At the DFT (PBEsol) level, PtCd2 (P4/mmm) shows a phonon-limited resistivity at 300 K of 6.0 μΩ cm.
At the r2SCAN meta-GGA level, tetragonal BePd₃H (P4/mmm) shows a phonon-limited resistivity at 300 K of 16.8 μΩ cm.